DFT results

Q: What does r2SCAN, for the best-conducting or the mean polarisation give for PtCa₃ (No. 63)?
A: The lowest plasmon energy for the most conductive or the average polarisation is 9.70 eV.

Q: What does r2SCAN+rVV10 give for TmAgGe₂Se₄ (No. 8) (remark: 4f moments left out)?
A: The net magnetization is 0.00 μB per atom.

Q: What does r2SCAN+rVV10 give for Zn₂GeSiSb₄ (No. 82)?
A: The calculated density is 5.41 g/cm³, the ΔE vs. competing phases is 28 meV per atom and the E_coh is 2.94 eV per atom.

Task: estimate the r2SCAN+rVV10 result for CuRbO (No. 63).
Answer: frequency of the lowest-lying optic mode at the zone centre 49 cm-1 and maximum phonon frequency ω_max at Γ (with NAC) 662 cm-1

Task: estimate the PBEsol result for VHfP (No. 139).
Answer: formation energy -1.12 eV per atom

Q: What does r2SCAN+rVV10 give for InN₂O₆F (No. 2)?
A: The mean atomic volume is 12.8 A^3/atom.

Task: estimate the rev-vdW-DF2 result for Be₂MgBr₆ (No. 12).
Answer: mean atomic volume 24.6 A^3/atom

Q: What does derived from perturbation theory for the dielectric response (r2SCAN) give for CdZrO3 (Pnma)?
A: The maximum refractive index n over all polarization directions is 2.22 and the largest principal component of the Born dynamical charge on zirconium is 6.18 e.

Q: What does r2SCAN give for Cd₂(HCO₂)₃(OH) (No. 1)?
A: The calculated density is 3.35 g/cm³ and the E_coh is 4.44 eV per atom.

Q: What does r2SCAN, of the electrons alone, at long wavelengths give for GeB₂O₅ (No. 154)?
A: The refractive index n is 1.604 and the birefringence is 0.003.

Q: What does r2SCAN+rVV10 give for the (111) surface plane of HgPo (mercury polonide) (No. 225) (remark: perhaps lowered by a distortion)?
A: The surface energy σ is 0.44 J/m².

Q: What does r2SCAN give for NiMnGe (No. 216)?
A: The net magnetization is 1.13 μB per atom.